Computed values

EAM (force field) run on trigonal Al3Co4Ti2 (#164) finished: elastic constant C11 = 157.6 GPa, elastic constant C12 = 86.99 GPa, elastic constant C13 = 60.44 GPa, elastic constant C33 = 169.5 GPa, elastic constant C44 = 10.31 GPa